{"compound": "SrZn2YTe4", "space_group": "P2/m", "method": "DFT (r2SCAN)", "computed electronic band gap [eV]": 0.0}
{"compound": "stannite-type Ag2ZnGeSe4", "method": "DFT (r2SCAN)", "formation enthalpy [eV per atom]": -0.4}
{"compound": "triclinic WOBr2I2", "space_group": "P-1", "method": "DFT (LDA)", "density of states within about 0.4 eV of the Fermi energy [states/eV per atom]": 0.299}
{"compound": "rhombohedral Au2BiSe", "space_group": "R-3m", "method": "DFT-PBEsol", "elastic stiffness c13 [GPa]": 89.95, "elastic stiffness c33 [GPa]": 102.2, "elastic stiffness c44 [GPa]": 46.04, "Poisson's ratio νH in the Hill approximation": 0.404, "aggregate compressional wave velocity VP [km/s]": 3.098, "vt (polycrystal) [km/s]": 1.241}
{"compound": "hexagonal Sc2Al", "space_group": "P63/mmc", "system": "+0.5% (10-10) biaxial strain", "method": "PET-OMAD-S (machine-learned potential)", "volume [Å³/atom]": 21}
{"compound": "monoclinic Cs2Na3Br5", "space_group": "C2/m", "method": "DFT (r2SCAN)", "average distance from the Cs site to its 7 nearest neighbors [Å]": 3.639}
{"compound": "Co4Pt5Cu", "space_group": "P4/mmm", "system": "+3% biaxial strain in the (001) plane, other dimensions held", "method": "hybrid DFT (HSE06)", "net magnetization [μB per atom]": 1.0}
{"compound": "trigonal Ta2VWN4", "space_group": "P3m1", "system": "-2.4% (0001) biaxial strain", "method": "PBEsol+DMFT", "maximum PM-phase persistent d-shell moment [μ_B]": 0.017, "maximum instantaneous local moment of a d shell [μ_B]": 1.676, "quasiparticle mass renormalisation": 1.048}
{"compound": "rhombohedral YRhH6", "space_group": "R-3m", "method": "DFT (r2SCAN)", "computed electronic band gap [eV]": 1.5}
{"compound": "rhombohedral Ca2Ni6SnC", "space_group": "R-3m", "system": "+2.4% (0001) biaxial strain", "method": "SevenNet-0 (machine-learned potential)", "volume [Å³/atom]": 16}
{"compound": "triclinic ScGaNb2O8", "space_group": "P-1", "system": "+1.5% (010) biaxial strain", "method": "r2SCAN0", "computed electronic band gap [eV]": 5.8}
{"compound": "Hg3AsCl3", "space_group": "Pm", "method": "optB88-vdW", "formation enthalpy [eV per atom]": -0.5}
{"compound": "orthorhombic CuSbSe", "space_group": "Pmn21", "method": "MACE-MPA-0 (machine-learned potential)", "bulk elastic modulus [GPa]": 59}
{"compound": "ZnIn2SnP4", "space_group": "Amm2", "method": "DFT (r2SCAN)", "ΔE vs. I-42m order [meV atom⁻¹]": 28.18}
{"compound": "trigonal ScSiTe3", "space_group": "P-31m", "method": "DFT (LDA)", "elastic stiffness c33 [GPa]": 33.00, "elastic stiffness c44 [GPa]": 11.61, "Poisson's ratio νH in the Hill approximation": 0.237}
{"compound": "hexagonal Nb2AuC", "space_group": "P63/mmc", "system": "+1% (11-20) biaxial strain", "method": "DFT (r2SCAN)", "volume [Å³/atom]": 15}
{"compound": "triclinic C10H2CuF12O4", "space_group": "P-1", "system": "at 1 GPa", "method": "r2SCAN+D3(BJ)", "ρ [g/cc]": 2.545, "average nearest-neighbor distance ⟨dNN⟩ [Å]": 1.299, "minimum first-shell coordination distance d_min of C [Å]": 1.074, "first-shell C bond distance (max.) [Å]": 1.536}
{"compound": "orthorhombic BaCa2Al", "space_group": "Cmcm", "method": "MACE-MPA-0 (machine-learned potential)", "remark": "doubtful: it relaxed to a cell whose proportions differ from the given one's by over 8%", "softest optical mode frequency at q = 0 (negative if unstable) [cm^-1]": 47.04}
{"compound": "tetragonal Co2Ni2GeSi", "space_group": "P4mm", "method": "DFT-PBEsol", "bulk elastic modulus [GPa]": 204}
{"compound": "orthorhombic RuVMo2N2", "space_group": "Amm2", "method": "DFT-PBEsol", "remark": "without LO-TO splitting", "maximum zone-center phonon frequency (no LO-TO splitting) [cm^-1]": 685}
{"compound": "monoclinic CCl3F3Ge", "space_group": "C2/m", "method": "r2SCAN+rVV10+SOC", "computed smallest valence-to-conduction band gap at the same k-point [eV]": 5.195}
{"compound": "CsLiCdF6", "space_group": "P-31c", "method": "PET-MAD-S 1.6 (machine-learned potential)", "remark": "without LO-TO splitting", "maximum zone-center phonon frequency (no LO-TO splitting) [cm^-1]": 475}
{"compound": "MnAl12", "space_group": "Im-3", "system": "+1.5% biaxial strain in the (001) plane", "method": "DFT-PBEsol", "density of states within about 0.4 eV of the Fermi energy [states/eV per atom]": 0.311, "E(ε) − E(0) [meV atom⁻¹]": 4.351, "mean in-plane stress σ∥ (positive = tensile) [GPa]": 2.820}
{"compound": "monoclinic Sc5In2N7", "space_group": "C2/m", "system": "C2/m atomic arrangement with 38% mixed pairs", "method": "r2SCAN+rVV10", "reciprocal of the direction-averaged inverse hole effective mass [m₀]": 0.890}